Simulation summary

TlMgSbCl6 in P312 by r2SCAN+rVV10 → electron mass (in the ab plane) 1.3 m_e, electron mass (along c) 0.92 m_e
Nb6VCr in I4/mmm by r2SCAN meta-GGA → nearest neighbours (Nb–Cr) 2.77 Å, nearest neighbours (Nb–V) 2.77 Å, nearest neighbours (Nb–Nb) 2.83 Å
GaCrIrO6 in P42nm by r2SCAN+U → quadrupole coupling size (Cr) 10.2 MHz, highest NQR line (Cr) 5.65 MHz
Sc3Ni2Ru in P4/mmm by r2SCAN meta-GGA → states at the Fermi level per eV per atom of its element (Sc 3d) 0.48, states at the Fermi level per eV per atom of its element (Ni 3d) 0.47, states at the Fermi level per eV per atom of its element (Ru 4d) 0.31
AgGeF6 in P-1 by r2SCAN meta-GGA → bulk modulus 30 GPa
C12H12Eu2O16 in P-1 by r2SCAN+rVV10 → log moment slope with log volume 0.09, hydrostatic bulk modulus 25.1 GPa
RbTlSe in P21/m by r2SCAN+rVV10 → mean Bader charge (Rb) 0.78 e, mean Bader charge (Tl) 0.32 e, mean Bader charge (Se) -1.10 e
SrMgIn11 in C2/m by r2SCAN meta-GGA → electrons per atom (filled shells, In 5s) 1.3, band centre from the Fermi level (filled shells, In 5s) -4.87 eV, electrons per atom (filled shells, In 5p) 2.0, band centre from the Fermi level (filled shells, In 5p) -3.34 eV
EuLu2F8 in C2/m by r2SCAN meta-GGA → magnetisation 0.58 T
SrPd8Zn4 in I4/mmm by r2SCAN meta-GGA → colour CIELAB (L*) 79, colour CIELAB (a*) 2, colour CIELAB (b*) 3, colour CIELAB (C*) 4
Ca2(PO4)Br in Pbcm by HSE06 hybrid DFT → computed least direct gap 5.91 eV, computed band gap with spin-orbit coupling 5.89 eV
Li3NpAs2 in P-3m1 by r2SCAN meta-GGA → sizes of spin moments (with spin-orbit coupling, Np) 3.62 μB, net spin moment (with spin-orbit coupling) 3.87 μB per formula unit
Hf3FeGa3 in C2/m by r2SCAN meta-GGA → sizes of spin moments (with spin-orbit coupling, Fe) 2.46 μB
Ca2Cu3Ga6 in P-62m by r2SCAN meta-GGA → wavelength (dip in reflectance) 390 nm, reflectance (dip in reflectance) 50 %
Yb(HF)(BF4)2F in P21/m by r2SCAN shifted to the HSE06 gap → onset of direct absorption at 1 per μm 5.85 eV, computed onset above band gap 0.01 eV, onset of direct absorption at 10 per μm 14.05 eV, direct absorption at 589 nm 0.00 per μm, efficiency of an ideal solar cell 0.5 μm thick by direct absorption 0.0 %
Li2AgOsCl8 in P-1 by r2SCAN+rVV10 → sizes of spin moments (with spin-orbit coupling, Os) 1.31 μB
BaAuN in C2/m by r2SCAN+rVV10 → field gradient Vzz (Ba) -8.65 ×10²¹ V/m², field gradient's asymmetry (Ba) 0.64, quadrupole coupling size (Ba) 49.4 MHz, highest NQR line (Ba) 26.3 MHz, field gradient Vzz (N) -1.77 ×10²¹ V/m², field gradient's asymmetry (N) 0.27
Sm-type Tm by r2SCAN meta-GGA → nearest neighbours (Tm–Tm) 3.48 Å
Tl2SnCl2F4 in C2/m by r2SCAN+rVV10 → mean electron effective mass 0.77 m_e
YNi2Sb2 in P4/nmm by r2SCAN meta-GGA → interband ε2 (0.5 eV) 59, interband ε2 (0.75 eV) 47, interband ε2 (1 eV) 27, interband ε2 (1.25 eV) 20, interband ε2 (1.5 eV) 18, interband ε2 (2 eV) 18
Pd5AlSn in P4/mmm by r2SCAN meta-GGA → mean Bader charge (Pd) -0.56 e, mean Bader charge (Al) 1.97 e, mean Bader charge (Sn) 0.85 e
Mg14ZnVO16 in Pmmm by r2SCAN meta-GGA → mean spins with what they induce (V) 2.96 μB
C14H8Cu2N14 in P21/c by r2SCAN+rVV10 → mean spins with what they induce (Cu) 1 μB
Hf2Ni2AlBi in I-42d by r2SCAN meta-GGA → electron mass (in the ab plane) 0.46 m_e, electron mass (along c) 1.2 m_e